Pb3SiGe8 in P1, triclinic / PET-OMat-S (machine-learned potential) / Voigt–Reuss–Hill shear modulus 26.46 GPa / E_Hill 66.88 GPa / highest phonon frequency at q = 0 for the cell used in the calculation 330.6 cm^-1 / ΔE_mix vs. Imm2 PbGe2 and Imm2 SiGe2 20.76 meV/atom / νH 0.264 / polycrystalline longitudinal sound velocity 3.679 km s⁻¹
TaVCrRu in P4mm, tetragonal / MACE-MPA-0 (machine-learned potential) / Voigt–Reuss–Hill shear modulus 106.9 GPa / E_Hill 281.1 GPa / c11 441.0 GPa / c12 155.4 GPa / c13 163.9 GPa / c33 420.2 GPa
Ga6P3As2Sb in P-4m2 / PET-MAD-S 1.6 (machine-learned potential) / Voigt–Reuss–Hill shear modulus 41.90 GPa / E_Hill 103.9 GPa / c11 129.0 GPa / c12 23.51 GPa / c13 47.25 GPa / c33 105.9 GPa
NbCo5 in P-62m, hexagonal / PET-OMat-S (machine-learned potential) / Voigt–Reuss–Hill shear modulus 80.37 GPa / E_Hill 209.3 GPa / c11 285.8 GPa / c12 143.6 GPa / c13 103.2 GPa / c33 317.2 GPa
LaGaF6 in R-3, rhombohedral / PBEsol / Voigt–Reuss–Hill shear modulus 13.48 GPa / E_Hill 21.55 GPa / c11 23.45 GPa / c12 -16.73 GPa / c13 3.34 GPa
RbKAuAs in Ama2, orthorhombic / PBEsol / Voigt–Reuss–Hill shear modulus 9.27 GPa / E_Hill 24.29 GPa / νH 0.310 / polycrystalline longitudinal sound velocity 2.491 km s⁻¹ / aggregate shear-wave velocity VS 1.308 km s⁻¹
Rb2PdF6 in P-3m1, trigonal / SevenNet-l3i5 (machine-learned potential) / Voigt–Reuss–Hill shear modulus 7.79 GPa / E_Hill 20.70 GPa / c11 42.23 GPa / c12 16.68 GPa / c13 12.27 GPa / c33 23.70 GPa
ZnHgSeTe in P3m1 / PET-OMAD-S (machine-learned potential) / Voigt–Reuss–Hill shear modulus 16.37 GPa / E_Hill 44.10 GPa / νH 0.347 / polycrystalline longitudinal sound velocity 3.173 km s⁻¹ / aggregate shear-wave velocity VS 1.537 km s⁻¹ / Debye temperature ΘD from the average sound velocity 168.7 K
PbScO2F in P2_1/m, monoclinic / SevenNet-0 (machine-learned potential) / Voigt–Reuss–Hill shear modulus 19.87 GPa / E_Hill 49.18 GPa / νH 0.238 / polycrystalline longitudinal sound velocity 3.079 km s⁻¹ / aggregate shear-wave velocity VS 1.806 km s⁻¹ / Debye temperature ΘD from the average sound velocity 234.0 K
TaMoRu3Ag3 in P-6m2 / PET-OMAD-S (machine-learned potential) / Voigt–Reuss–Hill shear modulus 85.11 GPa / E_Hill 228.8 GPa / c11 357.4 GPa / c12 202.0 GPa / c13 169.8 GPa / c33 402.9 GPa
Hf2WNi in P4/mmm / SevenNet-l3i5 (machine-learned potential) / Voigt–Reuss–Hill shear modulus 35.43 GPa / E_Hill 99.20 GPa / c11 221.5 GPa / c12 136.5 GPa / c13 143.9 GPa / c33 197.5 GPa
Sr2PdPtAg2Ge4 in C222, orthorhombic / MACE-MPA-0 (machine-learned potential) / Voigt–Reuss–Hill shear modulus 24.94 GPa / E_Hill 66.62 GPa / highest phonon frequency at q = 0 for the cell used in the calculation 180.7 cm^-1 / ΔE_mix vs. I-4m2 SrPdAgGe2 and I-4m2 SrPtAgGe2 -1.804 meV/atom / νH 0.335 / polycrystalline longitudinal sound velocity 3.610 km s⁻¹